Simulation summary

| Formula | Space group | Functional | Lattice parameter a [Å] | Lattice parameter c [Å] | Calculated density [g/cm^3] | Mean NN distance [Å] |
|---|---|---|---|---|---|---|
| Zr2GaBiTe2 | P-4m2 | PBEsol | 3.999 | 8.661 | 8.590 | 2.948 |